| compound | case | method | remark | result |
|---|---|---|---|---|
| *CHCO → *CHC + *O over Mo(111) | - | harmonic transition-state theory on r2SCAN+rVV10//rev-vdW-DF2 | the same calculation in rev-vdW-DF2 missed its lab check on barriers | log₁₀ of the forward rate constant k_f (s⁻¹) at 200 °C 4.3; log₁₀ of the forward rate constant k_f (s⁻¹) at 300 °C 5.8; log₁₀ of the forward rate constant k_f (s⁻¹) at 400 °C 6.9; log10 k_b (s⁻¹ per site, unit coverages) at 300 °C -4.8 |
| the reaction CHCHCHCHCHCO* + O* → CCHCHCHCHCO* + OH* on Rh(111) | - | harmonic transition-state theory on optB88-vdW//rev-vdW-DF2 | the same calculation in rev-vdW-DF2 missed its lab check on barriers | log10 of the forward rate coefficient in s⁻¹ per surface site at 200 °C, for unit coverages of the reactants -0.4; log10 of the forward rate coefficient in s⁻¹ per surface site at 300 °C, for unit coverages of the reactants 2.0; log10 of the forward rate coefficient in s⁻¹ per surface site at 400 °C, for unit coverages of the reactants 3.7; log10 k_b (s⁻¹ per site, unit coverages) at 300 °C 2.3 |
| H2O* → OH* + H* on Ru(10-15) precovered with 8.9 O/nm² | supercell area of 1.35 nm² | harmonic transition-state theory on optB88-vdW//rev-vdW-DF2 | the same calculation in rev-vdW-DF2 missed its lab check on clean surfaces' barriers; the layer rearranges into a higher form than its reference, and a lower one may exist; the search may have missed a lower arrangement of the layer | log₁₀ of the forward rate constant k_f (s⁻¹) at 200 °C -1.0; log₁₀ of the forward rate constant k_f (s⁻¹) at 300 °C 1.5; log₁₀ of the forward rate constant k_f (s⁻¹) at 400 °C 3.3; log10 k_b (s⁻¹ per site, unit coverages) at 300 °C 5.6; decadic logarithm of the reactive sticking coefficient at 300 °C in the absence of blocking by the layer -6.4 |
| the reaction CHNH2* → NH2* + CH* on Ir(111) | - | harmonic transition-state theory on RPBE//rev-vdW-DF2 | - | log₁₀ of the forward rate constant k_f (s⁻¹) at 200 °C 3.6; log₁₀ of the forward rate constant k_f (s⁻¹) at 300 °C 5.4; log₁₀ of the forward rate constant k_f (s⁻¹) at 400 °C 6.7; log10 k_b (s⁻¹ per site, unit coverages) at 300 °C 2.5 |